{"compound": "bare (110)-oriented molybdenum surface", "system": "surface Mo atom (bonded to H and 10 Mo, and to C of the adsorbate; level with the adsorbate-free surface's top heavy atom) beside reacted Hf(MeCp)2Me(OMe) (rearranged), coverage = 0.65/nm2", "method": "r2SCAN ΔSCF on r2SCAN+rVV10 geometries", "remark": "its lab check passed, but had no case like this; other products may be lower", "Mo 3d5/2 BE (vs. EF, one-point calibration to experiment) [eV]": 227.74, "Mo 3d5/2 binding energy shift relative to the substrate peak [eV]": -0.16, "initial-state term of ΔEB(Mo 3d5/2) relative to the substrate line [eV]": -0.05, "Mo 3d5/2 core-level shift from the substrate line (final-state part only) [eV]": -0.11}